First-principles data

formula & symmetry & theory & result \\
\hline
CaIn2Bi2 & P6_3/mmc & r2SCAN, for the best-conducting or the mean polarisation & photon energy for an interband contribution of 1 to the imaginary permittivity (light polarized along the best-conducting direction or polarization-averaged) 0.45 eV \\
La4Al3O10 & I4/mmm & r2SCAN, for the best-conducting or the mean polarisation & photon energy for an interband contribution of 1 to the imaginary permittivity (light polarized along the best-conducting direction or polarization-averaged) 0.78 eV; Epl of the lowest plasmon mode (best-conducting or average polarization) 0.71 eV \\
Sc2Pt3Si2 & Pbam & r2SCAN, for the best-conducting or the mean polarisation & photon energy for an interband contribution of 1 to the imaginary permittivity (light polarized along the best-conducting direction or polarization-averaged) 0.71 eV \\
HgCd4O5 & I4/m & r2SCAN+rVV10, for the best-conducting or the mean polarisation & photon energy for an interband contribution of 1 to the imaginary permittivity (light polarized along the best-conducting direction or polarization-averaged) 0.47 eV \\
ThAuSi & P-6m2 & r2SCAN, for the best-conducting or the mean polarisation & photon energy for an interband contribution of 1 to the imaginary permittivity (light polarized along the best-conducting direction or polarization-averaged) 0.56 eV \\
TmCu2Ge2 & I4/mmm & r2SCAN, for the best-conducting or the mean polarisation & photon energy for an interband contribution of 1 to the imaginary permittivity (light polarized along the best-conducting direction or polarization-averaged) 0.37 eV \\
BaAgO2 & P4/mmm & r2SCAN, for the best-conducting or the mean polarisation & photon energy for an interband contribution of 1 to the imaginary permittivity (light polarized along the best-conducting direction or polarization-averaged) 1.44 eV; Epl of the lowest plasmon mode (best-conducting or average polarization) 2.37 eV \\
YNiC2 & Amm2 & r2SCAN, for the best-conducting or the mean polarisation & photon energy for an interband contribution of 1 to the imaginary permittivity (light polarized along the best-conducting direction or polarization-averaged) 0.40 eV \\
Heusler Cu2HfAl & Fm-3m & r2SCAN, for the best-conducting or the mean polarisation & photon energy for an interband contribution of 1 to the imaginary permittivity (light polarized along the best-conducting direction or polarization-averaged) 0.49 eV \\
3R-NbSe2 & R3m & r2SCAN, for the best-conducting or the mean polarisation & photon energy for an interband contribution of 1 to the imaginary permittivity (light polarized along the best-conducting direction or polarization-averaged) 0.44 eV; Epl of the lowest plasmon mode (best-conducting or average polarization) 0.94 eV \\
Mg2Sn9O13 & C2/m & r2SCAN, for the best-conducting or the mean polarisation & photon energy for an interband contribution of 1 to the imaginary permittivity (light polarized along the best-conducting direction or polarization-averaged) 1.25 eV \\
Li3Ta12O31 & Pm & r2SCAN, for the best-conducting or the mean polarisation & photon energy for an interband contribution of 1 to the imaginary permittivity (light polarized along the best-conducting direction or polarization-averaged) 3.72 eV; Epl of the lowest plasmon mode (best-conducting or average polarization) 0.90 eV \\
Y5Bi4Se & R-3m & r2SCAN+rVV10, for the best-conducting or the mean polarisation & photon energy for an interband contribution of 1 to the imaginary permittivity (light polarized along the best-conducting direction or polarization-averaged) 0.33 eV \\
Zr3Al3C5 & P6_3/mmc & r2SCAN, for the best-conducting or the mean polarisation & photon energy for an interband contribution of 1 to the imaginary permittivity (light polarized along the best-conducting direction or polarization-averaged) 1.22 eV; Epl of the lowest plasmon mode (best-conducting or average polarization) 1.08 eV \\
Ba3CrSe5 & P63/mcm & r2SCAN, for the best-conducting or the mean polarisation & photon energy for an interband contribution of 1 to the imaginary permittivity (light polarized along the best-conducting direction or polarization-averaged) 0.51 eV; Epl of the lowest plasmon mode (best-conducting or average polarization) 1.54 eV \\
lautite (CuAsS) & Pnma & r2SCAN+rVV10, for the best-conducting or the mean polarisation & photon energy for an interband contribution of 1 to the imaginary permittivity (light polarized along the best-conducting direction or polarization-averaged) 0.45 eV \\
Cs2Li2As & R-3m & r2SCAN, for the best-conducting or the mean polarisation & photon energy for an interband contribution of 1 to the imaginary permittivity (light polarized along the best-conducting direction or polarization-averaged) 0.87 eV; Epl of the lowest plasmon mode (best-conducting or average polarization) 0.83 eV \\
Sb3SiSe6 & R3 & r2SCAN, for the best-conducting or the mean polarisation & photon energy for an interband contribution of 1 to the imaginary permittivity (light polarized along the best-conducting direction or polarization-averaged) 0.69 eV \\
Y3Se4 & R3m & r2SCAN, for the best-conducting or the mean polarisation & photon energy for an interband contribution of 1 to the imaginary permittivity (light polarized along the best-conducting direction or polarization-averaged) 0.85 eV \\
InSb4Te7 & P-3m1 & r2SCAN+rVV10, for the best-conducting or the mean polarisation & photon energy for an interband contribution of 1 to the imaginary permittivity (light polarized along the best-conducting direction or polarization-averaged) 0.33 eV \\
TaWSe4 & P-6m2 & r2SCAN, for the best-conducting or the mean polarisation & photon energy for an interband contribution of 1 to the imaginary permittivity (light polarized along the best-conducting direction or polarization-averaged) 0.75 eV; Epl of the lowest plasmon mode (best-conducting or average polarization) 0.63 eV \\
CsMn(CN)3 & Fm-3m & r2SCAN, for the best-conducting or the mean polarisation & photon energy for an interband contribution of 1 to the imaginary permittivity (light polarized along the best-conducting direction or polarization-averaged) 3.67 eV; Epl of the lowest plasmon mode (best-conducting or average polarization) 1.08 eV \\
ordered SiTe0.5S0.5 & Pm & r2SCAN+rVV10, for the best-conducting or the mean polarisation & photon energy for an interband contribution of 1 to the imaginary permittivity (light polarized along the best-conducting direction or polarization-averaged) 0.45 eV \\
La3Al2O7 & I4/mmm & r2SCAN, for the best-conducting or the mean polarisation & photon energy for an interband contribution of 1 to the imaginary permittivity (light polarized along the best-conducting direction or polarization-averaged) 0.81 eV; Epl of the lowest plasmon mode (best-conducting or average polarization) 0.78 eV \\